Task: estimate the MACE-MPA-0 (machine-learned potential) result for Cu<sub>2</sub>MgSe<sub>2</sub> (#166).
Answer: V/N 18 Å^3/atom